formula; symmetry; case; method; V/N [A^3/atom]
ScRhCoSi2; F222; -; DFT (r2SCAN); 14.4
MnCo; Pm-3m; +3% uniaxial strain along [001]; DFT (LDA); 10.8